α-Al2O3 (R-3c), ruthenium at an interstitial site (Ru_i), charge 0, spin 1, about S6 symmetry, nucleus: Al with 6 O at 1.84 to 1.98 Å, 3.69 Å from the atom with the most spin, mean of 6 alike; PBEsol on HSE06 geometries (remark: the ground state is unsure; the isotropic part lacks core polarization); isotropic ²⁷Al hyperfine coupling a 5.09 MHz; axial ²⁷Al hyperfine coupling b (A∥ = a + 2b) 0.52 MHz
non-crystalline In–Ga–Zn oxide with [In]:[Ga]:[Zn] = 3:1:2, O atom (bonded to 4 In; 2.63 Å from the defect) at an O vacancy (charge 0; the missing O was bonded to 3 In and 1 Ga; nearest metals In at 1.9 Å, In at 2.1 Å, In at 2.3 Å, Ga at 2.9 Å and Zn at 3.3 Å); r2SCAN (remark: not checked against measurements; a learned potential made the glass; with the core hole its sign may differ); initial-state O 1s binding-energy shift (relative to its element's mean in the defect-free film) 0.01 eV; initial-state O 1s binding-energy shift (relative to the same atom without the defect) 0.08 eV
interstitial O2 in amorphous InGaZnO_x (In:Ga:Zn = 1:2:1), mean over sites beside voids; DD-PBE0 (remark: a learned potential made the glass; not checked against measurements; it may sooner change its charge at most sites; a lower hop is often missed; one hop doesn't show how mobile it is; the sites that gave a value needn't be typical); lowest single-hop barrier (charge 0, O2 moves to another place) 2.18 eV
bare Ir(111), band of the antisymmetric N-C stretch of CH3 bonded to N (mixed with the rock of CH3 bonded to N; the higher in wavenumber of 2 such; one mode per cell) at the reacting site before the step NMe2* + H* → HNMe2 (earlier: HNMe2 dissociates at a bond to H), 1.0 nm² cell; PBEsol (remark: not checked against measurements); infrared intensity (per cell, field normal to the surface) 0.0 km/mol
cuprite Cu2O, nitrogen at an interstitial site (N_i); DD-RSH-CAM (remark: this charge state isn't settled); distance from the N atom to its nearest neighbour, Cu (charge +2) 1.88 Å
non-crystalline In–Ga–Zn oxide with [In]:[Ga]:[Zn] = 4:1:1, O atom (bonded to 3 In; 2.85 Å from the defect) at an O vacancy with one H 3.2 Å away (charge -1; as H on metal; the missing O was bonded to 2 In, 1 Ga and 1 Zn; the metals nearest to the vacant site are Ga at 1.5 Å, In at 1.9 Å, In at 2.1 Å, Ga at 3.7 Å and In at 3.8 Å); LAK on r2SCAN geometries (remark: such values missed their lab check; a learned potential made the glass; it may ionize in a larger cell; metals trap two of the electrons, and in HSE06 such forms are almost never as stable as charge +1; includes a lasting rearrangement of the glass); quadrupole coupling C_Q of ¹⁷O 4.01 MHz
single-layer MoS2 with an amorphous SiO2 overlayer, Si atom (bonded to 3 O at 1.61 to 1.65 Å and 1 Si at 2.43 Å; 1.4 Å from the defect's centre; 7.1 Å into the amorphous SiO2 from the other interface) at an O vacancy (charge 0; 7.6 Å into the amorphous SiO2 from the interface) in a stack; PBEsol ΔSCF on HSE06+D3(BJ) geometries (remark: atoms' shifts narrowly missed their lab check; one small model of the interface; the frozen core made Si's shifts 12% too large in test molecules); core-level Si 2p binding-energy shift (relative to the same atom without the defect) -0.65 eV; initial-state part of the Si 2p shift (relative to the same atom without the defect) -0.15 eV; final-state (screening) part of the Si 2p shift (relative to the same atom without the defect) -0.50 eV
wurtzite GaN, substitutional fluorine on the nitrogen site neighboring substitutional zinc on the gallium site (FN–ZnGa), charge 0, spin 1/2, about C1 symmetry, nucleus: Ga with 3 N at 1.95 to 1.96 Å, with the most spin; r2SCAN on HSE06 geometries (remark: this charge is never the stable one; the isotropic part lacks core polarization; in a test radical the isotropic part was over 25% off the all-electron value); isotropic ⁶⁹Ga hyperfine coupling a 2231 MHz; axial ⁶⁹Ga hyperfine coupling b (A∥ = a + 2b) 86.6 MHz
bare Ru(10-10) following bromine adsorption, 17.4 × 10¹⁴ cm⁻² Br added, A = 0.92 nm² per surface cell; r2SCAN+rVV10 (remark: a lower structure may exist; a rebuilt layer, which a real surface needn't reach; from a provisional projection; its electronic state is in doubt; r2SCAN+rVV10's magnetism here may be an artefact); mean ICOHP of the intact back bonds to Ru before the modification (surface Ru bonded to 1 Br of the added atoms) -1.54 eV; mean ICOHP of the intact back bonds to Ru after the modification (surface Ru bonded to 1 Br of the added atoms) -1.58 eV
amorphous In-Ga oxide (In:Ga = 1:1), O atom (bonded to 1 In and 2 Ga; to 2 In and 1 Ga without the defect; 3.24 Å from the defect) at interstitial H (charge +1; as a hydroxyl; nearest metals Ga at 2.5 Å, In at 2.6 Å, Ga at 2.6 Å, Ga at 2.7 Å and In at 2.8 Å); r2SCAN (remark: such values missed their lab check; a learned potential made the glass; includes a lasting rearrangement of the glass); quadrupole coupling C_Q of ¹⁷O 5.16 MHz; field-gradient asymmetry η 0.21
zinc blende GaP, substitutional osmium on the gallium site (OsGa), net magnetization 1 μB (q = 0), 2 μB (q = -1); HSE06 (remark: the spin is unsure; such values missed their lab check); relaxation energy (charge 0, from the geometry of charge -1) 0.18 eV; Huang Rhys factor (charge 0, from the geometry of charge -1) 9.9; effective phonon energy (charge 0, along the 0/-1 configuration coordinate) 17 meV; relaxation energy (charge -1, from the geometry of charge 0) 0.17 eV; Huang Rhys factor (charge -1, from the geometry of charge 0) 9.5; effective phonon energy (charge -1, along the 0/-1 configuration coordinate) 17 meV
clean (110) surface of tantalum, Al atom (in AlCl2; bonded to 2 Cl, and to 3 Ta of the surface) of the adsorbed product of the step AlCl3 → AlCl2* + Cl*, adsorbate coverage of 0.81 per nm²; PBEsol ΔSCF on r2SCAN+rVV10 geometries (remark: not checked against measurements; the product may have lower forms); core-level Al 2p3/2 binding-energy shift (relative to Al bonded to 3 Cl in gaseous AlCl3, after adding the adsorbate-free surface's work function) -4.16 eV
reaction Al(C2H5)2(MeCp)* → Al(C2H5)2* + (MeCp)* on Al-terminated D023-ZrAl3(110); RPBE//rev-vdW-DF2 (remark: a reactant or product has no intact minimum; the reactant is unbound in this method, so this means little); activation barrier from the adsorbed reactant 0.18 eV
a-InGaZnO4 (6.9 OH/nm²), band of the umbrella of SiH3 bonded to O (mixed with the antisymmetric deformation of SiH3 bonded to O; one mode per cell) at the reacting site after the step O-H* + SiH3(NiPr2) → O-SiH3* + HNiPr2, A_cell = 1.2 nm²; PBEsol (remark: not checked against measurements; one small patch, and a learned potential made the glass; the product may have lower forms; rough, from few k-points); infrared intensity (per cell, summed over both in-plane directions) 68 km/mol
cubic O3Y2 (Ia-3), substitutional calcium on the yttrium site neighboring hydrogen at an interstitial site (Ca_Y–H_i), charge 0, C1 symmetry, local vibrational mode: the 3rd highest of 3, a bend or wag of H across its bond to O; RPBE at r2SCAN's lattice; harmonic wavenumber 756 cm-1
[Sn(C6H5O2)(H2O)2]+ in aqueous media, distorted seesaw, singlet, ligand bound by 1 phenolic O and 1 phenolic OH, protonated at coordinated phenolic O; ligand, in any protonation state: catecholate; ωB97M-V/SMD//B3LYP-D4 with no outer waters; HOMO energy -8.183 eV; LUMO energy (may be a diffuse state) 0.478 eV; continuum solvation energy -314.0 kJ/mol; dipole moment (about the center of mass) 12.58 D
monoclinic O2Zr (P2_1/c), substitutional tungsten on the zirconium site (WZr), charge -1, spin 3/2, about C1 symmetry, nucleus: W with 6 O at 2.03 to 2.23 Å, part of the defect and with the most spin; r2SCAN on HSE06 geometries; net spin on the atom (in its Voronoi cell) 2.156 electrons
heavily Pb-doped 4H-SiC (P6_3mc) with 2.78% substitution on the C sublattice (1.3×10²¹ cm⁻³), periodically repeated neutral dopants, h site coordinated by 4 Si, r2SCAN lattice constants of the pristine host, site symmetry 3m, no SOC; r2SCAN (remark: not checked against measurements; another form is close in energy, and other methods may prefer it); calculated mean energy of the lowest impurity band in the gap (above the valence band edge) 0.71 eV; calculated bottom of the lowest impurity band in the gap (above the valence band edge) 0.50 eV; calculated top of the lowest impurity band in the gap (above the valence band edge) 0.78 eV; filling of the lowest impurity band in the gap 100 %; share on Pb of the lowest impurity band in the gap 33 %; share on Pb's neighbors of the lowest impurity band in the gap 23 %
single nickel adatom at a close-packed step of Pt(100); transition-state theory on RPBE with r2SCAN+rVV10's prefactor (remark: the same calculation in r2SCAN+rVV10 missed its lab check on barriers); rate per path of hopping along the step's foot (25 °C) 150 s⁻¹; rate per path of hopping along the step's foot (100 °C) 20000 s⁻¹; rate per path of hopping along the step's foot (250 °C) 5.1e+06 s⁻¹; rate per path of hopping along the step's foot (400 °C) 1.1e+08 s⁻¹
aqueous cleavage of the Si-C bond of Si(OH)-CH2 at a corner of the cage Si4(CH2)6, whose other corners bear H (a cluster model of SiC) by water, explicit solvation +3 H2O, pure water, dissociative mechanism; LC-ωPBE-D3(BJ)/SMD//B3LYP-D4 (remark: this method missed its lab check; the change with temperature is unreliable); log10 of the Eyring rate per bond in s⁻¹ (80 °C, in pure water) -19.0; log10 of the Eyring rate per bond in s⁻¹ (160 °C, in pure water) -14.8
aqueous conversion of [Ti(C7H4O3)(OH)4]²⁻ (octahedral, singlet, ligand bound by 1 carboxyl O and 1 phenolic O) to [TiO(C7H4O3)(OH)2]²⁻ (square pyramidal, singlet, ligand bound by 1 carboxyl O and 1 phenolic O), balanced by liquid water; ligand, in any protonation state: salicylate; PBE0-D3(BJ)/SMD//B3LYP-D4 with no outer waters (remark: not checked against measurements); standard Gibbs energy change at 25 °C -21.8 kJ/mol
N replacing O near the interface of an amorphous Al2O3 layer on amorphous InGaZnO4, 6.6 Å from interface 2 in a-InGaZnO4, coordinated by 2 Ga, 1 In and 1 Zn; HSE06 (remark: one site in one model; the glass itself may hold the carrier; includes a wider rearrangement of the stack; not converged with the cell's size; an unsure charge correction; this method missed its lab check); transition level above valence band of amorphous InGaZnO4 (+5/-1) 2.03 eV; transition level below conduction band of amorphous InGaZnO4 (+5/-1) 0.60 eV; transition level above valence band of amorphous Al2O3 (+5/-1) 1.96 eV; transition level below conduction band of amorphous Al2O3 (+5/-1) 3.47 eV
zinc blende AsGa, substitutional rhodium on the gallium site (RhGa), net magnetization 2 μB (q = 0), 3 μB (q = -1); DD-r2SCAN + one-dimensional multiphonon theory with HSE06 coupling (remark: the spin is unsure; the carrier changes its orbital on the way; from an extrapolated curve; other routes probably dominate; such values missed their lab check badly, and real capture can be far faster); direct multiphonon capture cross-section at 300 K (hole capture at charge -1) 5.2e-21 cm²
polar Pca2₁ ZrO2 with cation-site fractions of 6.25% Ca and 12.5% Ta, fully relaxed, one Zr26Ta4Ca2O64 special quasirandom structure (SQS), single-domain, x_1 along the long axis and x_3 along P, with P referenced to fluorite; LDA (remark: not checked against measurements); elastic constant C44 81 GPa; elastic constant C55 85 GPa; elastic constant C66 119 GPa